We ran GGA-PBEsol on tungsten trioxide (Pm-3m, cubic) (under uniaxial strain of +1% in the [001] direction) and found that its lowest zone-centre optic mode frequency (negative when imaginary) is -309.8 1/cm.

When MoSi2-type Hf2Cu (I4/mmm, tetragonal) (under uniaxial strain of +2.4% in the [001] direction) is calculated with GGA-PBE, the lowest zone-centre optic mode frequency (negative when imaginary) is 119.9 1/cm.

We ran MACE-MPA-0+D3(BJ) (machine-learned potential) on cristobalite-type boron phosphate (I-4, tetragonal) (+2.25% equibiaxial strain in (001)) and found that its lowest zone-centre optic mode frequency (negative when imaginary) is 212.4 1/cm.

We ran PET-OMat-S (machine-learned potential) on tetramanganese nitride (P-43m, cubic) and found that its lowest zone-centre optic mode frequency (negative when imaginary) is 120.6 1/cm.

When ordered In0.5Al0.5P (P-4m2, tetragonal) (-0.8% equibiaxial strain in (001)) is calculated with GGA-PBE, the lowest zone-centre optic mode frequency (negative when imaginary) is 100.1 1/cm.

We ran PET-OMat-S (machine-learned potential) on Ga3Al3As5Sb (P3m1) (-2% biaxial strain in the (0001) plane) and found that its lowest zone-centre optic mode frequency (negative when imaginary) is 35.67 1/cm.

We ran GGA-PBEsol on Zr3HfO8 (P-4m2) (+0.75% biaxial strain in the (001) plane) and found that its lowest zone-centre optic mode frequency (negative when imaginary) is 33.99 1/cm.

We ran LDA on Mg3SeTe2 (Imm2, orthorhombic) (+1.5% equibiaxial strain in (010)) and found that its lowest zone-centre optic mode frequency (negative when imaginary) is 51.42 1/cm.

We ran SevenNet-0 (machine-learned potential) on CrVO4-type PVO4 (Cmcm, orthorhombic) (remark: not the ground state) and found that its lowest zone-centre optic mode frequency (negative when imaginary) is 139.8 1/cm.

When HfSiC2 (R3m, rhombohedral) (under +3.38% shear between [11-20] and [1-100]) is calculated with LDA, the lowest zone-centre optic mode frequency (negative when imaginary) is 121.6 1/cm.

When Hf4NbC5 (R-3m) is calculated with SevenNet-0 (machine-learned potential), the lowest zone-centre optic mode frequency (negative when imaginary) is 76.89 1/cm.

We ran GFN1-xTB (tight binding) on Ge13C3 (Cm) (remark: doubtful: it relaxed to a cell whose proportions differ from the given one's by over 8%) and found that its lowest zone-centre optic mode frequency (negative when imaginary) is 47.22 1/cm.

We ran MACE-MPA-0 (machine-learned potential) on cadmium tin phosphide chalcopyrite and found that its lowest zone-centre optic mode frequency (negative when imaginary) is 52.41 1/cm.

When TiAl2 (Cmmm, orthorhombic) (under uniaxial strain of +2.4% in the [100] direction) is calculated with MEAM (force field), the lowest zone-centre optic mode frequency (negative when imaginary) is 167.7 1/cm.

We ran GGA-PBE on cubic ReO3 (Pm-3m) and found that its lowest zone-centre optic mode frequency (negative when imaginary) is 348.8 1/cm.

We ran MACE-MPA-0 (machine-learned potential) on AuIn (P4/mmm, tetragonal) (under uniaxial strain of +2% in the [001] direction) and found that its lowest zone-centre optic mode frequency (negative when imaginary) is 52.62 1/cm.

When Sc3InAl3N7 (I4mm, tetragonal) is calculated with PET-OMat-S+D3(BJ) (machine-learned potential), the lowest zone-centre optic mode frequency (negative when imaginary) is -58.88 1/cm.

When ordered Sn0.125Si0.875 (P-43m, cubic) is calculated with AM05, the lowest zone-centre optic mode frequency (negative when imaginary) is 89.16 1/cm.

We ran r²SCAN on Li6O2ClBr (P4/mmm, tetragonal) and found that its lowest zone-centre optic mode frequency (negative when imaginary) is 113.8 1/cm.

We ran GGA-PBE on a 2D sheet of ordered InTe0.5Se0.5 and found that its lowest zone-centre optic mode frequency (negative when imaginary) is 32.85 1/cm.

When LuCo4P2 (P42/mnm, tetragonal) is calculated with SevenNet-l3i5 (machine-learned potential), the lowest zone-centre optic mode frequency (negative when imaginary) is 88.95 1/cm.

When ordered PdGe0.5Si0.5 (Pmc21, orthorhombic) is calculated with PET-OMat-S (machine-learned potential), the lowest zone-centre optic mode frequency (negative when imaginary) is 79.51 1/cm.

When Nb3MoRu5Co3 (Pmm2, orthorhombic) is calculated with MACE-MPA-0 (machine-learned potential), the lowest zone-centre optic mode frequency (negative when imaginary) is 39.98 1/cm.

We ran SevenNet-0 (machine-learned potential) on GdLaO3 (P3m1, trigonal) and found that its lowest zone-centre optic mode frequency (negative when imaginary) is 91.86 1/cm.